Computed values

Crystal & Symmetry & Case & Functional & Remark & Surface formation energy [J m-2] \\
\hline
(101)-oriented AuNa$_2$ surface & I4/mcm, No. 140 & 11.0 Å thick film & PBE+D4 & doubtful: it includes the strain energy of another functional's geometry & 0.43 \\